DFT results

According to a collision-limit estimate on r²SCAN-D4//PBE0-D3(BJ), the gas-phase reaction MoCl4(NH2) → MoCl4 + NH2 (remark: not checked against measurements) has a log10 of the upper limit to the high-pressure-limit rate constant (s⁻¹) at 200 °C of -5.9, a log10 of the upper limit to the high-pressure-limit rate constant (s⁻¹) at 300 °C of -1.7 and a log10 of the upper limit to the high-pressure-limit rate constant (s⁻¹) at 400 °C of 1.2.
According to rev-vdW-DF2//r²SCAN+rVV10, the reaction MoOF3* + H2 → MoHF3(OH)* on amorphous SiO2 with 4.1 OH per nm², carrying the product of O-H* + MoOF4 → O-MoOF3* + HF (1.45 nm² cell) (remark: not checked against measurements; one patch of a glass that a learned potential made; the slab has a lower form) has an activation barrier relative to the adsorbed state of 2.32 eV, an energy of the transition state with respect to the separated reactants of 2.21 eV and an E(adsorbed products) − E(separated reactants) of 1.27 eV.